Compound, Case, Method, Remark, Standard ΔG at 25 °C [kJ mol⁻¹]
"aqueous conversion of [WO3(OH)]⁻ (tetrahedral, singlet) to [WO2(OH)3]⁻ (trigonal bipyramidal, singlet)", any H2O consumed or released counted as liquid water, LC-ωPBE-D3(BJ)/SMD//B3LYP-D4 with no outer waters, not checked against measurements, 19.2
"aqueous conversion of [Al(C5H9NO2)(OH)(H2O)4]²⁺ (octahedral, singlet, ligand bound by 1 carboxyl O, protonated at amine N) to [Al(C5H8NO2)(H2O)4]²⁺ (octahedral, singlet, ligand bound by 1 amine N and 1 carboxyl O)", "balanced by liquid water; ligand, in any protonation state: L-prolinate", LC-ωPBE-D3(BJ)/SMD//B3LYP-D4 with no outer waters, not checked against measurements, 0.4